Calculated properties

crystal  space group  system  functional  result
Zn₂Sn₂O₅  P-1, #2  non-spin-polarized  r²SCAN+U+rVV10  density 6.26 g/cm^3
NdCuO₃  R-3c, #167  -  HSE06  density 7.63 g/cm^3; signed distance to the hull of all other phases (positive above) 86 meV atom⁻¹
MnInO(AsO4)  P21/c  -  r²SCAN+U+rVV10  density 5.63 g/cm^3; signed distance to the hull of all other phases (positive above) 20 meV atom⁻¹
PdGa₂O₅  P2/m, #10  -  r²SCAN  density 6.12 g/cm^3; signed distance to the hull of all other phases (positive above) 12 meV atom⁻¹; crystal binding energy relative to isolated atoms 4.46 eV per atom
GeReO₄  Cmmm, #65  -  r²SCAN  density 8.70 g/cm^3; signed distance to the hull of all other phases (positive above) 113 meV atom⁻¹; crystal binding energy relative to isolated atoms 5.42 eV per atom
Y2PtO5  Pbcn  -  r²SCAN  density 7.38 g/cm^3; signed distance to the hull of all other phases (positive above) 123 meV atom⁻¹; crystal binding energy relative to isolated atoms 6.15 eV per atom
BaCo4N2  P-1  -  r²SCAN  density 6.68 g/cm^3; signed distance to the hull of all other phases (positive above) 53 meV atom⁻¹; crystal binding energy relative to isolated atoms 4.60 eV per atom; N(E_F) 0.57 per eV per atom
YRuGaSb₃  I4/mmm, #139  -  r²SCAN+rVV10  density 7.56 g/cm^3; signed distance to the hull of all other phases (positive above) 42 meV atom⁻¹; crystal binding energy relative to isolated atoms 4.37 eV per atom; N(E_F) 0.26 per eV per atom